First-principles data

According to HSE06+SOC, n-type conduction in Bi3InSe6 in R3m, No. 160 has a (S²σ/τ)_max at T = 300 K of 1.9 ×10¹⁰ W/(m K² s), a (S²σ/τ)_max at T = 600 K of 4.5 ×10¹⁰ W/(m K² s) and a (S²σ/τ)_max at T = 900 K of 10 ×10¹⁰ W/(m K² s).
According to r2SCAN+SOC, FePt8Ga2 in C2/m, No. 12 has an anisotropy constant K of 0.030 MJ/m³ and an anisotropy energy E_ani of 0.030 meV per magnetic atom.
According to DFT (r2SCAN), 197Au Mössbauer spectroscopy of Mg3Rh2Au in P4/mmm, No. 123 has a quadrupolar splitting for Au of -2.38 mm/s, an electric field gradient V_zz at Au of -22.4 ×10²¹ V/m² and an electric field gradient asymmetry η at the gold nucleus of 0.00.
At the r2SCAN+rVV10 level, Cs2NaPuCl6 in Fm-3m shows a saturation magnetic polarisation J_s of 0.19 T.
According to DFT (r2SCAN), BaF in I-43m has a magnetic moment of 0.0 μ_B/atom.
At the r2SCAN+rVV10 with HSE06 band edges level, P4mm PbTiO3(210) on I-43m Li3NbO4(100) shows a valence-band offset (PbTiO3 minus Li3NbO4) of 1.74 eV and a conduction-band offset (PbTiO3 minus Li3NbO4) of -0.90 eV.
According to DFT (r2SCAN), amorphous SiO2/largely crystalline HfO2 with a layer of La oxide (remark: a learned potential made the glass) has a threshold voltage shift ΔV_th of -0.573 V.
According to r2SCAN+rVV10 with independent particles and G0W0's gap, where absorption reaches 1 per μm, AgI in F-43m (on the r2SCAN+rVV10 structure) has a theoretical E_g^opt of 3.12 eV. Experimentally, it has a band gap of 2.8 eV (zincblende).